DFT results

Q: What does DFT-LDA give for a bilayer of H-WSTe (S-W-Te from the bottom) on WSe2 sliding from AbA BaB to AbA CbC stacking (sites lettered from the bottom, anions in capitals, strained to a common lattice) (remark: not checked against measurements)?
A: The maximum interlayer shear traction on sliding away from AbA BaB stacking is 628 MPa.

Q: What does r²SCAN+rVV10 on r²SCAN geometries give for an Na atom dissolved interstitially in amorphous ZrSiO4 (defect charge +1, ensemble average over cells) (remark: not checked against measurements; a learned potential made the glass)?
A: The energy barrier to migrate 10 Å from the most stable site is 1.65 eV.

Task: estimate the B3LYP-D4/C-PCM result for the second transition state in the aqueous cleavage of the Si-O bond of Si(CH3)3-OSi(CH3)3 by OH⁻ (3 further explicit waters, etchant at 1 mol/L, associative path; at this point: Si-O breaks).
Answer: Si(central)–O(leaving) bond length 2.251 Å and absolute value of the imaginary frequency 102 cm-1

Q: What does optB88-vdW//rev-vdW-DF2 give for *AlFI → *AlI + *F on the Al/Co-terminated CoAl(110) facet (remark: the same calculation in rev-vdW-DF2 missed its lab check; a bond is so stretched that an adsorbate may be little more than its pieces)?
A: The transition-state energy relative to the adsorbed reactant is 1.36 eV.

Task: estimate the rev-vdW-DF2 result for O2 adsorbed on Si/Ti-terminated Ti5Si3(0001) (remark: this method missed its lab check; the program warned about an electronic state; some starts fell apart, so it may be short-lived).
Answer: adsorption energy ΔE_ads (exothermic negative) -2.42 eV and formation energy referenced to gas-phase H2O and H2 2.43 eV

Q: What does r2SCAN meta-GGA give for Br on O's site in monoclinic HfO2 [P21/c] (charge +1, on the O site with 3 Hf at 2.04 to 2.14 Å)?
A: The q_Bader(Hf) for one atom 3.4 Å from the defect center is 2.65 e, the q_Bader(O) for one atom 3.9 Å from the defect center is -1.34 e, the q_Bader(O) for one atom 4.1 Å from the defect center is -1.34 e, the mean Bader charge on 2 O atoms at 4.4 Å from the defect centre is -1.33 e and the q_Bader(O) for one atom 4.5 Å from the defect center is -1.34 e.

Task: estimate the ωB97X-D3(BJ) result for gaseous TiCl3(acac)⁻ (doublet, anion of: (acetylacetonato)trichlorotitanium).
Answer: smallest chlorine–titanium–oxygen angle 86 deg, widest Cl–Ti–O angle 174 deg and oxygen–titanium–oxygen angle 82 deg

Task: estimate the ωB97M-V//ωB97X-D3(BJ) result for SiHCl3 + SiH2Cl2 → SiHCl2SiHCl2 + HCl (silylation, gas phase).
Answer: κ_Eckart (highest TS, 100 °C) 2.2, κ_Eckart (highest TS, 200 °C) 1.6, κ_Eckart (highest TS, 300 °C) 1.4 and κ_Eckart (highest TS, 400 °C) 1.2

Q: What does HSE06 hybrid DFT give for Ge_Mo defect in a free-standing 2H-MoTe2 monolayer (remark: such sites, shapes and spins missed their lab check)?
A: The nearest-neighbor Ge–Te distance in charge state -2 is 2.67 Å and the Bader charge of Ge for the defect in charge state -2 is 0.39 e.

Q: What does transition-state theory on HSE06-D3(BJ)//r²SCAN+rVV10 give for the reaction HfCl4 → HfCl3* + Cl* on a-Ta2O5 with an OH site density of 4.7 sites/nm² (surface cell area 1.27 nm², p = 10 Pa) (remark: r2SCAN+rVV10 missed its lab check on sticking probabilities; an unconfirmed saddle; one patch of a glass that a learned potential made; the slab has a lower form; with estimated vibrations)?
A: The log10 of the surface reaction rate constant relative to the adsorbed state, k in s⁻¹, T = 250 °C is 7.9.

Task: estimate the RPBE//rev-vdW-DF2 result for the reaction Ru(EtCp)2* → Ru(cyclo[C(CHCH3)CHCHCHCH])(EtCp)* + H* on Ru(0001) precovered with 3.8 NH per nm² (slab cell with a surface area of 1.59 nm²).
Answer: change in apparent activation energy relative to the clean surface, both measured from the gas phase 0.77 eV

Q: What does DD-PBE0 on HSE06 geometries give for a V_N center in β-Si3N4 (charge 0, spin 1/2, on the N site with 3 Si at a mean 1.73 Å, about Cs symmetry, nucleus: N with 3 Si at 1.73 Å, 4.37 Å from the atom with the most spin, mean of 2 alike)?
A: The a_iso(¹⁴N) is 2.13 MHz, the b(¹⁴N) in A∥ = a + 2b is 0.26 MHz, the e²Qq/h (¹⁴N) is -2.35 MHz and the net unpaired spin inside the atomic Voronoi polyhedron is 0.005 electrons.

Task: estimate the r²SCAN ΔSCF on HSE06 geometries result for an Al atom (bonded to 2 O at 1.79 to 1.94 Å and 2 N at 1.87 to 1.89 Å; 2.0 Å from the defect's centre; 0.8 Å into the Al0.25Ga0.75N from the interface at the Ga face (0001) of Al0.25Ga0.75N) at an N vacancy (charge +3; 1.5 Å into the Al0.25Ga0.75N from the interface at the Ga face (0001) of Al0.25Ga0.75N) in a stack of (0001) Al0.25Ga0.75N capped with Al2O3 (remark: atoms' shifts narrowly missed their lab check; one small model of the interface; the glass has partly ordered; includes a wider rearrangement of the stack; atoms move off their sites; the frozen core made Al's shifts 12% off in test molecules; not converged with the cell's size).
Answer: Al 2p core-level shift (CLS) from the mean binding energy inside the Al0.25Ga0.75N in the absence of the defect 1.75 eV

Q: What does r²SCAN+rVV10//rev-vdW-DF2 give for cyclo[CCCH2CHCHCHCHCH] adsorbed on Si-terminated IrSi(011) (axes b < a < c) (remark: the same calculation in rev-vdW-DF2 missed its lab check)?
A: The formation energy referenced to gas-phase CH4 and H2 is 9.82 eV.

Q: What does HSE06 hybrid DFT give for molecular O2 at an interstitial site in a-InGaZnO4 with a reduced density of 4.75 g/cm³ (cavity-adjacent site, triplet η¹-O2 when q = 0, terminal O not metal-coordinated, bound O at r(Zn–O) = 2.45 Å, EC − EF = 0, relative to O2(g)) (remark: a learned potential made the glass; not checked against measurements, and a related check on crystals missed; without dispersion; one site in one model; includes a lasting rearrangement of the glass)?
A: The energy required to form the defect in charge state -1 is -0.62 eV and the energy required to form the defect in charge state -2 is -0.59 eV.

Task: estimate the DFT-LDA result for perovskite-phase SrTiO3 with 1 magnesium and 2 tantalum co-substituted for titanium in every 4 formula units (lowest arrangement found, stress-free, space group P-1, pseudocubic axes a ≤ b ≤ c, single domain at 0 K and fixed strain) (remark: the same calculation in r2SCAN+rVV10 missed its lab check; functionals disagree over twofold along one direction; omits the quantum motion that keeps real SrTiO3 non-polar).
Answer: lowest principal static dielectric constant 96.1, intermediate principal static relative permittivity 100 and largest principal zero-frequency dielectric constant 151

Task: estimate the a collision-limit estimate on ωB97M-V//PBE0-D3(BJ) result for the gas-phase reaction La(OEt)3 → La(OEt)2 + OEt (remark: not checked against measurements).
Answer: log10(k∞,max/s⁻¹) at 200 °C -30.8, log10(k∞,max/s⁻¹) at 300 °C -22.1 and log10(k∞,max/s⁻¹) at 400 °C -16.0

Q: What does HISS give for V_O near the a-HfO2/a-InGa3Zn2O8 interface (depth in a-HfO2 = 1.0 Å, relative to interface 1) (remark: one site in one model; shallow levels aren't counted; includes a wider rearrangement of the stack; a lower structure may be missing)?
A: The charge state stable throughout the band gap of amorphous InGa3Zn2O8 is 2 e.

Q: What does HSE06 on r²SCAN geometries give for an O atom (bonded to 2 In and 1 Ga at 1.87 to 2.39 Å) in amorphous 4:2:3 indium-gallium-zinc oxide (melt-quench model no. 4, without defects) (remark: such values missed their lab check; a learned potential made the glass; the sign means little, as η is near 1)?
A: The nuclear quadrupole coupling constant C_Q of ¹⁷O is 3.37 MHz.

Task: estimate the r²SCAN-D4//ωB97X-D3(BJ) result for the gas-phase dissociative electron attachment e⁻ + SiMe2Br2 → SiMe2Br + Br⁻ (remark: not checked against measurements).
Answer: thermodynamic energy threshold E_thr at 0 K 0.74 eV

Task: estimate the CCSD(T)//PBE0-D3(BJ) result for the gas-phase reaction SiMe(OMe)3 → Si(OMe)3 + Me.
Answer: bond dissociation energy at 298 K (as an enthalpy) 406.0 kJ/mol

Q: What does r2SCAN meta-GGA give for an O atom (bonded to 2 In and 1 Ga; to 1 In and 2 Ga without the defect; 3.35 Å from the defect) at an O vacancy (charge +2; the missing O was bonded to 1 In and 2 Ga; nearest metals In at 2.1 Å, Ga at 2.2 Å, Ga at 2.3 Å, Ga at 2.7 Å and Ga at 3.2 Å) in amorphous InGaO_x (In/Ga = 1/1) (remark: such values missed their lab check; a learned potential made the glass; includes a lasting rearrangement of the glass)?
A: The nuclear quadrupole coupling constant C_Q of ¹⁷O is 3.90 MHz and the asymmetry parameter η of the electric field gradient tensor is 0.65.

Task: estimate the HSE06 hybrid DFT result for a Si atom (bonded to 2 O at 1.65 Å and 2 Si at 2.31 to 2.37 Å; 0.6 Å into the amorphous SiO2 from the interface) in a stack of SiO2 on Si(001) under 1.5% biaxial tension (remark: one small model of the interface).
Answer: q_Si (IAO, ground state) 1.04 e

Task: estimate the optB88-vdW//r²SCAN+rVV10 result for pinacolborane adsorbed on clean (110) surface of tungsten (in-plane cell area 1.13 nm²) (remark: not checked against measurements).
Answer: molecular adsorption energy (negative if bound) -1.80 eV